Sc₅MoRu₆ (Immm, orthorhombic) by r²SCAN -> mean interband ε″ (800–2500 nm) 21
ZrTaC (Pmmn, orthorhombic) by r²SCAN -> average Bader charge of Zr 1.01 e, average Bader charge of Ta 1.16 e, average Bader charge of C -2.17 e
Y4CoIr (C2/c) by r²SCAN -> Y–Co nearest-neighbor distance 2.81 Å, Y–Ir nearest-neighbor distance 2.84 Å
Sr₂AuZnN (P2₁/m, monoclinic) by r²SCAN -> reflectance at a wavelength of 450 nm 31 %, reflectance at a wavelength of 550 nm 29 %, reflectance at a wavelength of 633 nm 31 %, reflectance at a wavelength of 650 nm 34 %
La₃RuN (Pnma, orthorhombic) by r²SCAN -> imaginary dielectric function ε2 (interband only) at 3 eV 13, imaginary dielectric function ε2 (interband only) at 5 eV 6.9
Y2Cu7Al3 (P2/m) by r²SCAN -> Cu–Al nearest-neighbor distance 2.48 Å, closest Cu–Cu contact distance 2.51 Å, Y–Cu nearest-neighbor distance 2.90 Å
Th₂O(AsO₃)(AsO₄) (Cm, monoclinic) by r²SCAN -> electron DOS mass mde 6.2 m_0, Nc at 300 K 3.8e+20 cm^-3, energy difference between the first and second conduction bands 0.42 eV, effective mass of holes 3.6 m_0, mh* (DOS) 10 m_0, Nv at 300 K 8.5e+20 cm^-3
Sc₃Ru₂Ga₄ (C2/m, monoclinic) by r²SCAN -> elastic modulus c11 173 GPa, elastic modulus c12 85.3 GPa, elastic modulus c13 74.7 GPa, elastic modulus c22 198 GPa, elastic modulus c23 88.8 GPa, elastic modulus c33 195 GPa
TlGdZnS3 (Cmcm) by r²SCAN+rVV10 -> max. atomic-sphere spin moment ms 6.96 μB, E(best non-AM order) − E(best AM order) -1.6 meV per magnetic atom
CaAuInGa (C2/m) by r²SCAN -> perceptual lightness L* 80, CIELAB red-green coordinate a* 2, b* -4, CIE 1976 a,b chroma 5
SrPd4B (Pnma) by r²SCAN -> Sr 4d projected DOS at the Fermi level (states/eV per Sr atom) 0.20, Pd 4d projected DOS at the Fermi level (states/eV per Pd atom) 0.16, B 2p projected DOS at the Fermi level (states/eV per B atom) 0.29
Gd(TeO₃)F (P2₁/m, monoclinic) by r²SCAN -> conduction-band effective mass 1.50 m_0